{"formula": "amorphous phase of Hf2Si2O5N2", "case": "one He atom", "xc": "r2SCAN+rVV10", "remark": "not checked against measurements; a learned potential made the glass; in some cells a structure isn't fully relaxed", "binding energy at the deepest site in the host (free gas as zero, negative if bound, median across 5 cells) [eV]": -0.01, "E_sol + ΔZPE (lowest-energy site, free-gas reference, negative if bound, median of 5 cells) [eV]": 0.02}
{"formula": "amorphous phase of Zr2Al2O7", "case": "one H2 molecule", "xc": "r2SCAN on r2SCAN+rVV10 geometries", "remark": "not checked against measurements; a learned potential made the glass; for the intact gas, which may also react with the glass", "binding energy at the deepest site in the host (free gas as zero, negative if bound, median across 5 cells) [eV]": 0.25}
{"formula": "amorphous Si28B24N54C8H10 cell representing SiBCN with 8 at.% H", "case": "one NO molecule", "xc": "r2SCAN+rVV10", "remark": "not checked against measurements; the glass is a bond-switching model; the search can miss sites where the gas takes an electron or reacts; for the intact gas, which may also react with the glass; in some cells counted from a lower form of the glass, or a structure isn't fully relaxed, or another electronic state may be lower", "binding energy at the deepest site in the host (free gas as zero, negative if bound, median across 5 cells) [eV]": -0.48, "E_sol + ΔZPE (lowest-energy site, free-gas reference, negative if bound, median of 5 cells) [eV]": -0.45}
{"formula": "amorphous phase of GeS2", "case": "one HF molecule", "xc": "r2SCAN+rVV10", "remark": "not checked against measurements; a learned potential made the glass", "binding energy at the deepest site in the host (free gas as zero, negative if bound, median across 5 cells) [eV]": -0.49, "E_sol + ΔZPE (lowest-energy site, free-gas reference, negative if bound, median of 5 cells) [eV]": -0.44}
{"formula": "amorphous phase of GeSe2", "case": "one Cl2 molecule", "xc": "r2SCAN+rVV10", "remark": "not checked against measurements; a learned potential made the glass; for the intact gas, which may also react with the glass; in some cells the gas is partly an ion, which semilocal DFT favours", "binding energy at the deepest site in the host (free gas as zero, negative if bound, median across 5 cells) [eV]": -0.60, "E_sol + ΔZPE (lowest-energy site, free-gas reference, negative if bound, median of 5 cells) [eV]": -0.59}
{"formula": "amorphous MgSiO3", "case": "one Ar atom", "xc": "r2SCAN on r2SCAN+rVV10 geometries", "remark": "not checked against measurements; a learned potential made the glass", "binding energy at the deepest site in the host (free gas as zero, negative if bound, median across 5 cells) [eV]": 0.53}
{"formula": "amorphous SiO2 of ordinary density, built by bond switching", "case": "one Cl2 molecule", "xc": "rev-vdW-DF2 on r2SCAN+rVV10 geometries", "remark": "not checked against measurements; the glass is a bond-switching model", "binding energy at the deepest site in the host (free gas as zero, negative if bound, median across 5 cells) [eV]": -0.43}
{"formula": "amorphous Na2Si2O5", "case": "one Ar atom", "xc": "r2SCAN+rVV10", "remark": "not checked against measurements; a learned potential made the glass", "binding energy at the deepest site in the host (free gas as zero, negative if bound, median across 5 cells) [eV]": 0.03, "E_sol + ΔZPE (lowest-energy site, free-gas reference, negative if bound, median of 5 cells) [eV]": 0.05}